monoclinic MnPd3Pt2 (space group No. 5) by DFT-HSE06 (remark: not the ground state) => energy of formation -0.41 eV per atom
tetragonal Sr2Pd3ZnGa4 (space group No. 115) by r²SCAN+SOC => computed band gap 0.00 eV
zinc-blende BeS (space group F-43m), Te substituting for Be, 1 in 27 by DFT-HSE06 => lattice constant a 4.915 Å, mean distance from the doped site to its 4 nearest neighbours 2.609 Å, change in volume per atom 3.927 %
trigonal Zr2CN (space group No. 156), neutral Zr-site vacancy (V_Zr) (site 3 of 6), 36-atom supercell, elemental reference states by DFT (LDA) (remark: doubtful: it includes the strain energy of another functional's geometry) => defect formation energy 6.96 eV
tetragonal Ca2MgCu4Si3 (space group No. 115), Sb-for-Si substitution (Sb_Si) (4-fold site), substitution level 1/12 by DFT-r2SCAN => density of states within about 0.4 eV of the Fermi level 0.368 states/eV per atom
trigonal Sn2Ge2SSe7 (space group No. 156), neutral antisite S on the Se sublattice (S_Se) (site 4 of 7), cell size N_atoms = 36 by r²SCAN+D3(BJ) => mean outward shift of the defect site's first shell of neighbours -0.042 Å, largest shift of a host atom 0.046 Å
orthorhombic W2MoVSe8 (space group No. 25) by DFT (LDA) => density of states within about 0.4 eV of the Fermi level 0.366 states/eV per atom
triclinic HgZn2SeTe2 (space group No. 1), neutral Hg self-interstitial (Hg_i), 24-atom supercell, elemental reference states by DFT-HSE06 (remark: doubtful: it includes the strain energy of another functional's geometry) => defect formation energy 2.22 eV
InSb (space group P3m1, No. 156), Er dopant on an In site, 1 of 18 replaced by DFT-HSE06 => computed widest gap near the Fermi level 0.481 eV, computed gap between filled and empty levels 0.481 eV, net spin moment of the cell 3 μB, largest spin moment on one atom 3.023 μB [observed: undoped InSb (cubic, F-43m): band gap 0.18 eV (300 K)]
Ti2TaSn (space group P4/mmm), (110) surface, 4.8 Å film by DFT-r2SCAN => surface energy 1.72 J/m²
Zr6Zn5In (space group Immm) by DFT-PBEsol (remark: without LO-TO splitting) => top optical phonon 221 cm⁻¹
Zr3NbN4 (space group R-3m), (11-20) surface, 8.0 Å film by DFT-HSE06 => work function 2.84 eV